First-principles data

## aniline adsorbed on fluorinated bixbyite In2O3(111), with 3.4 bridging F per nm², coverage 0.56 per nm², intact
r²SCAN+rVV10 results
d_min(N_ads-In_surf): 2.33 angstrom
closest H···F hydrogen-bonding contact, adsorbate N-H as donor: 1.86 angstrom
largest change in C–N bond distance upon adsorption: 0.026 angstrom
largest change in N–H bond distance upon adsorption: 0.017 angstrom

## orthorhombic Ta3N5, Nb_Ta, occupying 8f with 6 N neighbours averaging 2.09 Å, pure elements as chemical-potential references
rev-vdW-DF2 with HSE06 band edges results
remark: a lower state may be missing; not checked against measurements
E_form (EF at midgap): 0.48 eV
most stable charge state with the Fermi level at midgap: 0.00 e